First-principles data

diamond cubic Si (Fd-3m), Bi on Si's site next to interstitial C, net spin 0 μB at charge +1 and 1 μB at charge 0, in a metastable form at charge 0 by HSE06 (remark: such barriers missed their lab check, and real ones can be far lower) => hole capture barrier from Marcus theory (initial charge state 0) 0.56 eV
zincite (zinc oxide), nearest-neighbor Va_Zn–Ag_Zn pair, net spin 2 μB at charge +1 and 1 μB at charge 0 by DD-r2SCAN (remark: the spin is unsure; the carrier changes its orbital on the way; such barriers missed their lab check, and real ones can be far lower) => hole capture barrier from Marcus theory (initial charge state 0) 0.00 eV
4H-SiC (P63mc), vacancy of Si next to interstitial H, on the hexagonal site of Si, net spin 1 μB at charge 0 and 2 μB at charge -1 by HISS (remark: may be a broken-symmetry spin state; the spin is unsure; such barriers missed their lab check, and real ones can be far lower) => Marcus activation energy for electron capture by the defect in charge state 0 1.27 eV, classical hole trapping barrier from configuration-coordinate potential energy curves, defect charge -1 before capture 1.50 eV, hole capture barrier from Marcus theory (initial charge state -1) 1.75 eV
α-alumina, Pt_i, net spin 1 μB at charge +3 and 0 μB at charge +2 by HSE06 (remark: the same atoms are lower as another defect; such barriers missed their lab check, and real ones can be far lower) => Marcus activation energy for electron capture by the defect in charge state +3 2.22 eV, classical hole trapping barrier from configuration-coordinate potential energy curves, defect charge +2 before capture 0.28 eV, hole capture barrier from Marcus theory (initial charge state +2) 0.20 eV
antiferrodistortive strontium titanate, Cd_Ti, net spin 1 μB at charge +1 and 0 μB at charge 0, in a metastable form at charge 0 by r2SCAN (remark: one charge would lose its carrier to a band; depends on the cell's size; may include a distortion of the host itself; from an extrapolated curve; such barriers missed their lab check, and real ones can be far lower) => Marcus activation energy for electron capture by the defect in charge state +1 0.67 eV, classical hole trapping barrier from configuration-coordinate potential energy curves, defect charge 0 before capture 0.18 eV, hole capture barrier from Marcus theory (initial charge state 0) 0.21 eV
c-indium oxide, Au_In, on the In site with 6 O neighbours at a mean 2.18 Å, net spin 0 μB at charge +2 and 1 μB at charge +1 by r2SCAN (remark: one charge is never the lowest (negative U); the host also self-traps holes; from an extrapolated curve; such barriers missed their lab check, and real ones can be far lower) => hole capture barrier from Marcus theory (initial charge state +1) 0.01 eV
monoclinic zirconia, Pt_Zr, net spin 1 μB at charge -1 and 0 μB at charge -2, in a metastable form at charge -1 by DD-r2SCAN (remark: one charge is never the lowest (negative U); the host also self-traps holes; such barriers missed their lab check, and real ones can be far lower) => hole capture barrier from Marcus theory (initial charge state -2) 0.61 eV
rutile tin dioxide, Zn_Sn, net spin 1 μB at charge -1 and 0 μB at charge -2 by r2SCAN (remark: from an extrapolated curve; such barriers missed their lab check, and real ones can be far lower) => Marcus activation energy for electron capture by the defect in charge state -1 0.21 eV, classical hole trapping barrier from configuration-coordinate potential energy curves, defect charge -2 before capture 0.03 eV, hole capture barrier from Marcus theory (initial charge state -2) 0.02 eV
HZO (Pc), N_i, net spin 1 μB at charge 0 and 0 μB at charge -1 by DD-r2SCAN (remark: other motions may carry the capture; one vibration describes it poorly; such barriers missed their lab check, and real ones can be far lower) => Marcus activation energy for electron capture by the defect in charge state 0 0.31 eV
wurtzite gallium nitride (P63mc), nearest-neighbor H_i–F_i pair, net spin 1 μB at charge +1 and 0 μB at charge 0, in a metastable form at charge 0 by r2SCAN (remark: the same atoms are lower as another defect; one charge would lose its carrier to a band; from an extrapolated curve; such barriers missed their lab check, and real ones can be far lower) => Marcus activation energy for electron capture by the defect in charge state +1 0.11 eV, classical hole trapping barrier from configuration-coordinate potential energy curves, defect charge 0 before capture 0.80 eV, hole capture barrier from Marcus theory (initial charge state 0) 0.51 eV
cubic diamond (carbon), Y_C, net spin 1 μB at charge +2 and 0 μB at charge +1 by DD-r2SCAN (remark: may be a broken-symmetry spin state; the spin is unsure; the carrier changes its orbital on the way; such barriers missed their lab check, and real ones can be far lower) => hole capture barrier from Marcus theory (initial charge state +1) 0.01 eV
cubic Sc2O3 (Ia-3), N on O's site, net spin 0 μB at charge +1 and 1 μB at charge 0 by HISS (remark: a lower electronic state was found; the carrier changes its orbital on the way; one vibration describes it poorly; such barriers missed their lab check, and real ones can be far lower) => Marcus activation energy for electron capture by the defect in charge state +1 0.06 eV, classical hole trapping barrier from configuration-coordinate potential energy curves, defect charge 0 before capture 0.03 eV, hole capture barrier from Marcus theory (initial charge state 0) 0.10 eV
wurtzite aluminum nitride (P63mc), nearest-neighbor Va_N–Ge_Al pair, net spin 0 μB at charge 0 and 1 μB at charge -1, in a metastable form at charge 0 by DD-r2SCAN (remark: one charge is never the lowest (negative U); such barriers missed their lab check, and real ones can be far lower) => Marcus activation energy for electron capture by the defect in charge state 0 0.11 eV
germanium-I, nearest-neighbor O_i–N_Ge pair, net spin 1 μB at charge 0 and 0 μB at charge -1 by r2SCAN (remark: from an extrapolated curve; such barriers missed their lab check, and real ones can be far lower) => Marcus activation energy for electron capture by the defect in charge state 0 0.00 eV, classical hole trapping barrier from configuration-coordinate potential energy curves, defect charge -1 before capture 0.01 eV, hole capture barrier from Marcus theory (initial charge state -1) 0.00 eV